DFT results

formula, symmetry, system, theory, remark, result
BaTiO3, P4mm, "tetragonal perovskite structure, in tension along [101], other stresses relaxed", r2SCAN meta-GGA, "in r2SCAN the structure is unstable, or nearly so, even before it's strained", ΔV/V_0 at 1% tensile strain 0.7 %; ΔV/V_0 at 1.38% tensile strain 1.0 %; ΔV/V_0 at 1.75% tensile strain 1.3 %; ΔV/V_0 at 2.5% tensile strain 1.9 %; ΔV/V_0 at 5% tensile strain 3.9 %; ΔV/V_0 at 7.5% tensile strain 6.1 %
RuSi, Pm-3m, "under a constant hydrostatic pressure of 4 GPa, in tension along [100], other stresses relaxed, stress and strain counted from the hydrostatic state", r2SCAN meta-GGA, -, ΔV/V_0 at 1% tensile strain 0.6 %; ΔV/V_0 at 2.5% tensile strain 1.4 %; ΔV/V_0 at 5% tensile strain 2.9 %; ΔV/V_0 at 7.5% tensile strain 4.0 %
InP, F-43m, "ordered alloy with beryllium at a site fraction x = 1/8 on the indium sublattice, neutral In7BeP8 cell of symmetry F-43m, in tension along [111], other stresses relaxed", r2SCAN meta-GGA, -, ΔV/V_0 at 1% tensile strain 0.4 %; ΔV/V_0 at 2.5% tensile strain 1.2 %; ΔV/V_0 at 5% tensile strain 2.4 %; ΔV/V_0 at 7.5% tensile strain 3.9 %; ΔV/V_0 at 8.8% tensile strain 4.6 %; ΔV/V_0 at 10% tensile strain 5.6 %
Cu, Fm-3m, "ordered alloy with zirconium at a site fraction x = 1/16 on the copper sublattice, neutral Cu15Zr cell of symmetry Fmmm, in tension along [110], other stresses relaxed", r2SCAN meta-GGA, -, ΔV/V_0 at 1% tensile strain 0.4 %; ΔV/V_0 at 2.5% tensile strain 0.7 %; ΔV/V_0 at 3.8% tensile strain 0.9 %; ΔV/V_0 at 4.4% tensile strain 1.0 %; ΔV/V_0 at 5% tensile strain 1.1 %; ΔV/V_0 at 6.2% tensile strain 1.1 %
LiF, Fm-3m, "in tension along [110], other stresses relaxed", r2SCAN meta-GGA, past the first instability in r2SCAN, ΔV/V_0 at 30% tensile strain 22.7 %; ΔV/V_0 at 32.5% tensile strain 25.0 %; ΔV/V_0 at 35% tensile strain 27.4 %
Pd2Al3, P-3m1, "D513 structure, in shear on (0001) along [-12-10], other stresses relaxed", r2SCAN meta-GGA, "the indices depend on the axes' setting, which may be turned 180° about c from the usual one", volume strain ε_V under 1.4% applied shear strain 0.0 %; volume strain ε_V under 3.5% applied shear strain 0.0 %; volume strain ε_V under 7% applied shear strain 0.2 %; volume strain ε_V under 10.5% applied shear strain 0.3 %; volume strain ε_V under 14% applied shear strain 0.6 %; volume strain ε_V under 17.5% applied shear strain 0.7 %
Ge, Fd-3m, "ordered alloy with tin at a site fraction x = 1/8 on the germanium sublattice, neutral Ge7Sn cell of symmetry P-43m, in shear on (111) along [11-2], other stresses relaxed", r2SCAN meta-GGA, -, volume strain ε_V under 21% applied shear strain -0.7 %; volume strain ε_V under 24.5% applied shear strain -1.3 %; volume strain ε_V under 28% applied shear strain -1.8 %; volume strain ε_V under 31.5% applied shear strain -2.3 %; volume strain ε_V under 35% applied shear strain -3.1 %
Co, P63/mmc, "in uniaxial strain normal to (11-20), lateral lattice held", GGA-PBEsol, past the first instability in PBEsol, ΔV/V_0 at 48% tensile strain 48.0 %; ΔV/V_0 at 49.5% tensile strain 49.5 %; ΔV/V_0 at 50.2% tensile strain 50.2 %; ΔV/V_0 at 51% tensile strain 51.0 %; ΔV/V_0 at 54% tensile strain 54.0 %; ΔV/V_0 at 57% tensile strain 57.0 %
GaAs, F-43m, "ordered alloy with nitrogen at a site fraction x = 1/8 on the arsenic sublattice, neutral Ga8As7N cell of symmetry F-43m, in tension along [111], other stresses relaxed", r2SCAN meta-GGA, the structure may change to another form before the highest stress, ΔV/V_0 at 20.3% tensile strain 17.0 %; ΔV/V_0 at 21.6% tensile strain 18.3 %
MoP, P-6m2, "WC-type structure, in shear on (0001) along [1-100], other stresses relaxed", r2SCAN meta-GGA, -, volume strain ε_V under 19.2% applied shear strain 3.1 %; volume strain ε_V under 21% applied shear strain 3.6 %
W, Im-3m, "ordered alloy with zinc at a site fraction x = 1/16 on the tungsten sublattice, neutral W15Zn cell of symmetry Pm-3m, in tension along [100], other stresses relaxed", r2SCAN meta-GGA, -, ΔV/V_0 at 15% tensile strain 4.2 %; ΔV/V_0 at 16.2% tensile strain 4.3 %; ΔV/V_0 at 17.5% tensile strain 4.1 %
Ag, Fm-3m, "in tension along [211], other stresses relaxed", r2SCAN meta-GGA, -, ΔV/V_0 at 1% tensile strain 0.2 %; ΔV/V_0 at 2.5% tensile strain 0.7 %; ΔV/V_0 at 5% tensile strain 1.5 %; ΔV/V_0 at 7.5% tensile strain 2.4 %
GaSb, F-43m, "under a constant hydrostatic tension of 2 GPa, in shear on (111) along [11-2], other stresses relaxed, stress and strain counted from the hydrostatic state", r2SCAN meta-GGA, -, volume strain ε_V under 42% applied shear strain -4.7 %; volume strain ε_V under 45.5% applied shear strain -5.6 %
Ni, Fm-3m, "in shear on (110) along [001], other stresses relaxed", GGA-PBEsol, -, volume strain ε_V under 1.4% applied shear strain 0.0 %; volume strain ε_V under 3.5% applied shear strain 0.1 %; volume strain ε_V under 7% applied shear strain 0.5 %; volume strain ε_V under 10.5% applied shear strain 1.0 %; volume strain ε_V under 14% applied shear strain 1.7 %
BeTe, F-43m, "in tension along [100], other stresses relaxed", r2SCAN meta-GGA, past the first instability in r2SCAN, ΔV/V_0 at 45% tensile strain 36.0 %; ΔV/V_0 at 47.5% tensile strain 38.2 %; ΔV/V_0 at 50% tensile strain 40.6 %; ΔV/V_0 at 52.5% tensile strain 41.4 %
HfB2, P6/mmm, "AlB2-type structure, in tension along [2-1-10], other stresses relaxed", r2SCAN meta-GGA, -, ΔV/V_0 at 1% tensile strain 0.7 %; ΔV/V_0 at 2.5% tensile strain 1.7 %; ΔV/V_0 at 5% tensile strain 3.5 %; ΔV/V_0 at 7.5% tensile strain 5.3 %; ΔV/V_0 at 10% tensile strain 7.1 %
AlAs, F-43m, "in biaxial tension in (111), equal strains in the plane, free along its normal", r2SCAN meta-GGA, -, relative volume change at 0.8% biaxial strain 1.2 %; relative volume change at 2% biaxial strain 3.1 %; relative volume change at 4% biaxial strain 6.2 %; relative volume change at 6% biaxial strain 9.5 %; relative volume change at 8% biaxial strain 12.8 %; relative volume change at 10% biaxial strain 16.3 %
TiAl, P4/mmm, "L10 structure, in compression along [001], other stresses relaxed", r2SCAN meta-GGA, -, change in volume when compressed to 0.8% strain -0.3 %; change in volume when compressed to 2% strain -0.7 %; change in volume when compressed to 4% strain -1.3 %; change in volume when compressed to 6% strain -1.8 %; change in volume when compressed to 8% strain -2.2 %; change in volume when compressed to 10% strain -2.6 %
Si, Fd-3m, "ordered alloy with selenium at a site fraction x = 1/16 on the silicon sublattice, neutral Si15Se cell of symmetry R3m, in tension along [111], other stresses relaxed", r2SCAN meta-GGA, "the cell distorts with no load, and only one orientation of that was followed; a metastable form, as the cell has a lower one with no load", ΔV/V_0 at 15% tensile strain 10.5 %; ΔV/V_0 at 16.3% tensile strain 11.7 %; ΔV/V_0 at 17.5% tensile strain 12.8 %; ΔV/V_0 at 18.1% tensile strain 13.5 %; ΔV/V_0 at 18.8% tensile strain 14.2 %; ΔV/V_0 at 20% tensile strain 15.6 %
TiO2, I41/amd, "anatase structure, in shear on (010) along [100], other stresses relaxed", r2SCAN meta-GGA, -, volume strain ε_V under 1.4% applied shear strain 0.0 %; volume strain ε_V under 3.5% applied shear strain 0.0 %; volume strain ε_V under 7% applied shear strain 0.0 %; volume strain ε_V under 10.5% applied shear strain -0.1 %; volume strain ε_V under 14% applied shear strain -0.1 %
NbN, Fm-3m, "under a constant hydrostatic pressure of 4 GPa, in tension along [111], other stresses relaxed, stress and strain counted from the hydrostatic state", r2SCAN meta-GGA, "in r2SCAN the structure is unstable, or nearly so, even before it's strained", ΔV/V_0 at 15% tensile strain 2.9 %; ΔV/V_0 at 17.5% tensile strain 3.7 %; ΔV/V_0 at 20% tensile strain 4.7 %; ΔV/V_0 at 22.5% tensile strain 5.9 %; ΔV/V_0 at 25% tensile strain 7.2 %; ΔV/V_0 at 27.5% tensile strain 8.6 %
Si2N2O, Cmc21, "sinoite structure, axes c < b < a, in shear on (001) along [010], other stresses relaxed", r2SCAN meta-GGA, -, volume strain ε_V under 21% applied shear strain -2.2 %; volume strain ε_V under 22.8% applied shear strain -2.3 %; volume strain ε_V under 23.2% applied shear strain -2.3 %; volume strain ε_V under 23.6% applied shear strain -2.3 %; volume strain ε_V under 24.1% applied shear strain -2.2 %; volume strain ε_V under 24.5% applied shear strain -3.3 %
MgF2, P42/mnm, "rutile-type structure, in tension along [001], other stresses relaxed", r2SCAN meta-GGA, -, ΔV/V_0 at 15% tensile strain 7.0 %; ΔV/V_0 at 17.5% tensile strain 8.3 %
CoSi, P213, "B20 structure, in tension along [111], other stresses relaxed", r2SCAN meta-GGA, -, ΔV/V_0 at 30% tensile strain 13.4 %